Calculations on KRuTeO6 [P312] with PBEsol (remark: not the ground state) yield a minimum optical phonon frequency ω_min at the Γ point (imaginary modes negative) of 101.7 cm-1. Calculations on Sn3Ge2Si [Cm, No. 8] with PET-OMAD-S (machine-learned potential) yield a minimum optical phonon frequency ω_min at the Γ point (imaginary modes negative) of 49.31 cm-1. With PET-OMat-S (machine-learned potential), we obtain for Cu3Ag2Co [P-3m1, No. 164] a minimum optical phonon frequency ω_min at the Γ point (imaginary modes negative) of 43.75 cm-1. Calculations on GaAgMg2Ba [I4mm, No. 107] with MACE-MPA-0 (machine-learned potential) yield a minimum optical phonon frequency ω_min at the Γ point (imaginary modes negative) of 75.68 cm-1. With EAM (force field), we obtain for Co3AgCu3 [R3m] a minimum optical phonon frequency ω_min at the Γ point (imaginary modes negative) of 34.42 cm-1. With PBEsol, we obtain for Zn2MgP2 [P-3m1, No. 164] a minimum optical phonon frequency ω_min at the Γ point (imaginary modes negative) of 97.04 cm-1. Calculations on AlCuNi [Cmcm, No. 63] with PBEsol yield a minimum optical phonon frequency ω_min at the Γ point (imaginary modes negative) of 90.95 cm-1. Calculations on Ni2Y2Se [R-3m, No. 166] with PBEsol yield a minimum optical phonon frequency ω_min at the Γ point (imaginary modes negative) of 93.47 cm-1. Calculations on SnNiY [P-62m, No. 189] with PET-OMat-S (machine-learned potential) yield a minimum optical phonon frequency ω_min at the Γ point (imaginary modes negative) of 96.19 cm-1. With PBEsol, we obtain for Ag2RhMg3 [P-3m1, No. 164] a minimum optical phonon frequency ω_min at the Γ point (imaginary modes negative) of 56.59 cm-1. Calculations on Al2Ni2Co [I4/mmm, No. 139] with PBEsol yield a minimum optical phonon frequency ω_min at the Γ point (imaginary modes negative) of 176.5 cm-1. With PBEsol, we obtain for PdK2F3Br [Amm2, No. 38] a minimum optical phonon frequency ω_min at the Γ point (imaginary modes negative) of 41.49 cm-1. With SevenNet-l3i5 (machine-learned potential), we obtain for AuMgSb [F-43m, No. 216] a minimum optical phonon frequency ω_min at the Γ point (imaginary modes negative) of 112.2 cm-1. Calculations on Nb4W5Mo [P4/mmm] with PBEsol yield a minimum optical phonon frequency ω_min at the Γ point (imaginary modes negative) of 49.61 cm-1. With PET-MAD-S 1.6 (machine-learned potential), we obtain for La5Ag4Cu [P4/mmm] a minimum optical phonon frequency ω_min at the Γ point (imaginary modes negative) of 23.08 cm-1. With SevenNet-l3i5+D3(BJ) (machine-learned potential), we obtain for Sr2CN2F2 [P-3m1] a minimum optical phonon frequency ω_min at the Γ point (imaginary modes negative) of 72.54 cm-1.